Simulation summary

Crystal	Space group	Theory	Result
CaScCr<sub>2</sub>O<sub>8</sub>	I-4m2, No. 119	r2SCAN+U	interband contribution to ε<sub>2</sub> at 0.5 eV 0.77; interband contribution to ε<sub>2</sub> at 0.75 eV 2.6; interband contribution to ε<sub>2</sub> at 1 eV 0.09; interband contribution to ε<sub>2</sub> at 1.25 eV 0.00; interband contribution to ε<sub>2</sub> at 1.5 eV 0.06; interband contribution to ε<sub>2</sub> at 2 eV 0.34
Zr<sub>2</sub>AuGa	P4/mmm, No. 123	r²SCAN	interband contribution to ε<sub>2</sub> at 0.5 eV 81; interband contribution to ε<sub>2</sub> at 0.75 eV 49; interband contribution to ε<sub>2</sub> at 1 eV 26; interband contribution to ε<sub>2</sub> at 1.25 eV 20; interband contribution to ε<sub>2</sub> at 1.5 eV 16; interband contribution to ε<sub>2</sub> at 2 eV 13
CaIrCu	Imma, No. 74	r²SCAN	interband contribution to ε<sub>2</sub> at 0.5 eV 47; interband contribution to ε<sub>2</sub> at 0.75 eV 36; interband contribution to ε<sub>2</sub> at 1 eV 32; interband contribution to ε<sub>2</sub> at 1.25 eV 26; interband contribution to ε<sub>2</sub> at 1.5 eV 23; interband contribution to ε<sub>2</sub> at 2 eV 19
BiSc<sub>2</sub>WO<sub>8</sub>	Cmmm, No. 65	r²SCAN	interband contribution to ε<sub>2</sub> at 3 eV 2.2; interband contribution to ε<sub>2</sub> at 5 eV 4.7
Ca2PdAg6	C2/m	r²SCAN	interband contribution to ε<sub>2</sub> at 3 eV 4.0; interband contribution to ε<sub>2</sub> at 5 eV 4.8
MnNi9Al2	P4/mmm	r²SCAN	interband contribution to ε<sub>2</sub> at 3 eV 12; interband contribution to ε<sub>2</sub> at 5 eV 7.3
MnNiZnGa	F-43m, No. 216	r²SCAN	interband contribution to ε<sub>2</sub> at 0.5 eV 15; interband contribution to ε<sub>2</sub> at 0.75 eV 10; interband contribution to ε<sub>2</sub> at 1 eV 8.4; interband contribution to ε<sub>2</sub> at 1.25 eV 8.4; interband contribution to ε<sub>2</sub> at 1.5 eV 9.0; interband contribution to ε<sub>2</sub> at 2 eV 7.8
CrNi<sub>6</sub>In	P4/mmm, No. 123	r²SCAN	interband contribution to ε<sub>2</sub> at 3 eV 12; interband contribution to ε<sub>2</sub> at 5 eV 6.5
MgPd<sub>2</sub>Au<sub>6</sub>	P4<sub>2</sub>/mnm, No. 136	r²SCAN	interband contribution to ε<sub>2</sub> at 0.5 eV 141; interband contribution to ε<sub>2</sub> at 0.75 eV 54; interband contribution to ε<sub>2</sub> at 1 eV 22; interband contribution to ε<sub>2</sub> at 1.25 eV 11; interband contribution to ε<sub>2</sub> at 1.5 eV 9.5; interband contribution to ε<sub>2</sub> at 2 eV 12
SrCuZn2	R-3m	r²SCAN	interband contribution to ε<sub>2</sub> at 3 eV 3.6; interband contribution to ε<sub>2</sub> at 5 eV 5.5
LaNiPtZn	R3m, No. 160	r²SCAN	interband contribution to ε<sub>2</sub> at 0.5 eV 87; interband contribution to ε<sub>2</sub> at 0.75 eV 45; interband contribution to ε<sub>2</sub> at 1 eV 26; interband contribution to ε<sub>2</sub> at 1.25 eV 21; interband contribution to ε<sub>2</sub> at 1.5 eV 22; interband contribution to ε<sub>2</sub> at 2 eV 19
HfRe2	P63/mmc	r²SCAN	interband contribution to ε<sub>2</sub> at 0.5 eV 76; interband contribution to ε<sub>2</sub> at 0.75 eV 49; interband contribution to ε<sub>2</sub> at 1 eV 37; interband contribution to ε<sub>2</sub> at 1.25 eV 31; interband contribution to ε<sub>2</sub> at 1.5 eV 35; interband contribution to ε<sub>2</sub> at 2 eV 37
Nb<sub>3</sub>Co<sub>4</sub>B<sub>7</sub>	Cmcm, No. 63	r²SCAN	interband contribution to ε<sub>2</sub> at 3 eV 15; interband contribution to ε<sub>2</sub> at 5 eV 12
Y<sub>2</sub>FeB<sub>6</sub>	Pbam, No. 55	r²SCAN	interband contribution to ε<sub>2</sub> at 0.5 eV 10; interband contribution to ε<sub>2</sub> at 0.75 eV 15; interband contribution to ε<sub>2</sub> at 1 eV 17; interband contribution to ε<sub>2</sub> at 1.25 eV 18; interband contribution to ε<sub>2</sub> at 1.5 eV 19; interband contribution to ε<sub>2</sub> at 2 eV 17
YPt<sub>6</sub>B<sub>2</sub>	P6/mmm, No. 191	r²SCAN	interband contribution to ε<sub>2</sub> at 3 eV 11; interband contribution to ε<sub>2</sub> at 5 eV 8.1
Ca<sub>2</sub>Ag<sub>3</sub>GaAl<sub>4</sub>	P-4m2, No. 115	r²SCAN	interband contribution to ε<sub>2</sub> at 0.5 eV 97; interband contribution to ε<sub>2</sub> at 0.75 eV 38; interband contribution to ε<sub>2</sub> at 1 eV 20; interband contribution to ε<sub>2</sub> at 1.25 eV 14; interband contribution to ε<sub>2</sub> at 1.5 eV 15; interband contribution to ε<sub>2</sub> at 2 eV 16
Y3ZrPt12	P4/mmm	r²SCAN	interband contribution to ε<sub>2</sub> at 0.5 eV 18; interband contribution to ε<sub>2</sub> at 0.75 eV 16; interband contribution to ε<sub>2</sub> at 1 eV 11; interband contribution to ε<sub>2</sub> at 1.25 eV 20; interband contribution to ε<sub>2</sub> at 1.5 eV 17; interband contribution to ε<sub>2</sub> at 2 eV 31
Sc<sub>2</sub>InC MAX phase	-	r²SCAN	interband contribution to ε<sub>2</sub> at 3 eV 9.3; interband contribution to ε<sub>2</sub> at 5 eV 8.1
nickel germanide	C2/m, No. 12	r²SCAN	interband contribution to ε<sub>2</sub> at 3 eV 11; interband contribution to ε<sub>2</sub> at 5 eV 14
Ta<sub>4</sub>Au<sub>2</sub>CN	P-3m1, No. 164	r²SCAN	interband contribution to ε<sub>2</sub> at 3 eV 18; interband contribution to ε<sub>2</sub> at 5 eV 8.5
CoSe<sub>5</sub>	P2/m, No. 10	r²SCAN	interband contribution to ε<sub>2</sub> at 3 eV 20; interband contribution to ε<sub>2</sub> at 5 eV 4.5
BaMg<sub>6</sub>Zn<sub>2</sub>	P4/mmm, No. 123	r²SCAN	interband contribution to ε<sub>2</sub> at 0.5 eV 86; interband contribution to ε<sub>2</sub> at 0.75 eV 54; interband contribution to ε<sub>2</sub> at 1 eV 38; interband contribution to ε<sub>2</sub> at 1.25 eV 40; interband contribution to ε<sub>2</sub> at 1.5 eV 23; interband contribution to ε<sub>2</sub> at 2 eV 17
Pd<sub>4</sub>SbTe	Cmc2<sub>1</sub>, No. 36	r²SCAN	interband contribution to ε<sub>2</sub> at 3 eV 8.8; interband contribution to ε<sub>2</sub> at 5 eV 6.2
La<sub>2</sub>ScPd<sub>3</sub>Al<sub>4</sub>	P-4m2, No. 115	r²SCAN	interband contribution to ε<sub>2</sub> at 0.5 eV 71; interband contribution to ε<sub>2</sub> at 0.75 eV 55; interband contribution to ε<sub>2</sub> at 1 eV 42; interband contribution to ε<sub>2</sub> at 1.25 eV 24; interband contribution to ε<sub>2</sub> at 1.5 eV 27; interband contribution to ε<sub>2</sub> at 2 eV 13